Computed values

| Compound | Symmetry | Method | Cell volume per atom [Å³ per atom] |
|---|---|---|---|
| tetragonal ZrSnO₄ | I-4m2 | PET-OMat-S (machine-learned potential) | 14.5 |
| monoclinic SiSn | Cm | PBEsol+D3(BJ) | 26.0 |
| orthorhombic KRbF₄ | Cmmm | HSE06 | 18.5 |
| orthorhombic KTlInNbTe₄ | I222 | PBEsol | 34.5 |
| monoclinic Ti₂TaGe₃ | P2/m | PBEsol | 15.6 |
| Cu3CdZn2O6 | P3m1 | PBEsol | 12.0 |
| tetragonal Co₂PdSi₂ | P4/mbm | GAM | 11.3 |
| trigonal In₂Al₄P₃Sb₃ | P3m1 | MACE-MPA-0 (machine-learned potential) | 26.6 |
| triclinic Ge₄As₃PSe₄ | P1 | HSE06+D3(BJ) | 22.8 |
| orthorhombic LaAuTe₂ | Pnnm | PBEsol | 32.9 |
| hexagonal BaAuGe | P-6m2 | PET-OMat-S (machine-learned potential) | 28.8 |
| RaPtBr6 | R-3m | HSE06 | 34.0 |